First-principles data

We ran PBEsol on Mn substituting for Fe in D019 Fe3Ge (P63/mmc) (1 in 18) and found that its cell parameter a is 5.061 angstrom, its unit-cell edge length c is 4.136 angstrom, its mean dopant-site bond length (CN = 12) is 2.530 angstrom and its relative variation of the volume per atom is 0.021 %.

When TiHf2TaSe8 (C2/m) is calculated with r²SCAN+D3(BJ), the cell parameter a is 13.87 angstrom, the length of lattice vector b is 3.625 angstrom, the unit-cell edge length c is 12.59 angstrom, the density is 7.178 g/cm^3, the avg. NN distance r_NN is 2.592 angstrom and the cell angle beta (conventional cell) is 117.2 °.

We ran r2SCAN on Pd₇ScGe₂ (I4/mmm) and found that its cell parameter a is 4.013 angstrom, its unit-cell edge length c is 19.99 angstrom, its density is 9.646 g/cm^3, its avg. NN distance r_NN is 2.560 angstrom and its shortest interatomic distance is 2.479 angstrom.

We ran PBEsol on a Bi dopant on an Al site (site 1 of 2) in rhombohedral Al4Zr2C5 (R-3m) (sublattice concentration 1/12) and found that its cell parameter a is 3.352 angstrom, its unit-cell edge length c is 41.50 angstrom, its mean dopant-site bond length (CN = 4) is 2.201 angstrom and its relative variation of the volume per atom is 2.913 %.

We ran r2SCAN on Sn substituting for Si in TaSi2 (P3112) (1 in 18) and found that its cell parameter a is 4.819 angstrom, its unit-cell edge length c is 6.611 angstrom, its mean dopant-site bond length (CN = 14) is 2.914 angstrom and its relative variation of the volume per atom is 2.430 %.

We ran r2SCAN on substitutional Al on the Ge site (Al_Ge) (next to 2 Ni, 2 Pt and 6 Ti) in NiPt₂Ti₃Ge₃ (Imm2) (1 in 12) and found that its cell parameter a is 4.129 angstrom, its length of lattice vector b is 12.39 angstrom, its unit-cell edge length c is 5.875 angstrom, its mean dopant-site bond length (CN = 10) is 2.747 angstrom and its relative variation of the volume per atom is 0.326 %.

We ran PBEsol on Ba-122 (Ba122) and found that its cell parameter a is 3.919 angstrom, its unit-cell edge length c is 12.40 angstrom, its density is 6.952 g/cm^3, its avg. NN distance r_NN is 2.512 angstrom and its shortest interatomic distance is 2.300 angstrom. Experiment gives it a = 3.957, c = 12.969 Å (tetragonal, 175 K).

When substitutional Pb on the Mg site (Pb_Mg) in AuMgBa₂ (R3m) (1 in 7) is calculated with r2SCAN, the cell parameter a is 4.846 angstrom, the unit-cell edge length c is 25.69 angstrom, the mean dopant-site bond length (CN = 3) is 3.001 angstrom and the relative variation of the volume per atom is 1.655 %.

We ran r2SCAN on CdHgZn2Te4 (Amm2) and found that its cell parameter a is 4.466 angstrom, its length of lattice vector b is 8.930 angstrom and its unit-cell edge length c is 12.77 angstrom.

We ran HSE06 on ordered Cs₀.₂Rb₀.₈I (R3̄m) and found that its cell parameter a is 5.314 angstrom, its unit-cell edge length c is 65.19 angstrom, its density is 3.466 g/cm^3, its avg. NN distance r_NN is 3.746 angstrom and its shortest interatomic distance is 3.732 angstrom.

We ran r2SCAN on Bi substituting for Zr in MgZrF6 (Fm-3m) (1 in 4) and found that its cell parameter a is 7.921 angstrom, its mean dopant-site bond length (CN = 6) is 2.128 angstrom and its relative variation of the volume per atom is -2.211 %.

When Nb₃C₂ (R3̄c) is calculated with r2SCAN, the cell parameter a is 5.476 angstrom, the unit-cell edge length c is 15.04 angstrom, the density is 7.726 g/cm^3, the avg. NN distance r_NN is 2.172 angstrom and the shortest interatomic distance is 2.172 angstrom.

We ran r2SCAN on substitutional Na on the Rb site (Na_Rb) in CrLiRb₂Br₆ (P3̄m1) (1 in 6) and found that its cell parameter a is 7.380 angstrom, its unit-cell edge length c is 6.417 angstrom, its mean dopant-site bond length (CN = 9) is 3.507 angstrom and its relative variation of the volume per atom is -0.299 %.

When substitutional Cd on the Pt site (Cd_Pt) (next to 3 Pt and 3 Te) in Pt₂Te₃ (R3̄m) (1 in 16) is calculated with r²SCAN+D3(BJ), the cell parameter a is 4.029 angstrom, the unit-cell edge length c is 51.47 angstrom, the mean dopant-site bond length (CN = 6) is 2.802 angstrom and the relative variation of the volume per atom is 1.184 %.

When Hg2NiTeO6 (R-3) is calculated with r2SCAN (remark: not the ground state), the cell parameter a is 5.490 angstrom and the unit-cell edge length c is 13.61 angstrom.

When NiIr₉Ru₂ (P4/mmm) is calculated with r2SCAN, the cell parameter a is 3.807 angstrom and the unit-cell edge length c is 11.45 angstrom.